crystal; symmetry; method; result
Ba4 O12 Ru3 Y1; Cm, #8; r2SCAN meta-GGA; "hole mass (along b) 9.7 m_e; hole mass (at 7° from [101]) 37 m_e"
O6 Sr2 Ta1 Y1; I4/m, #87; r2SCAN meta-GGA; "hole mass (in the ab plane) 2.6 m_e; hole mass (along c) 7.4 m_e"